First-principles data

crystal; system; method; remark; result
Al(CH3CH(CH2)CH3)3F on Al-terminated Al3Ta(110); -; optB88-vdW//rev-vdW-DF2; the same calculation in rev-vdW-DF2 missed its lab check; formation energy relative to Al(s), CH4(g), HF(g) and H2(g) 3.77 eV
chlorine interstitial (Cl_i) in amorphous In-Zn oxide with In:Zn = 1:3; site where it sits as a chloride ion in charge state -1, Cl bonded to Zn at 2.49 Å and In at 2.83 Å, E_F at the CBM, relative to ½Cl2; HSE06 (relaxed in HSE06); "a learned potential made the glass; not checked against measurements; one site in one model"; formation energy in charge state -1 -0.57 eV
adsorbed AlCl2 on Al/Ni-terminated NiAl(110); -; rev-vdW-DF2; this method missed its lab check; formation energy referenced to solid Al and gas-phase HCl and H2 -3.40 eV
F_O defect in amorphous InGaZnO4 with a low mass density of 5.24 g cm⁻³; O site, pre-defect bonds 1.84/1.84 Å to Ga and 2.04 Å to Zn, E_F = E_C, vs. ½F2 and ½O2; r²SCAN; "a learned potential made the glass; not checked against measurements; one site in one model; in a larger cell the conduction band may take its electrons; the ion has left its site, so it's more like an interstitial near a neutral vacancy"; formation energy in charge state -1 0.66 eV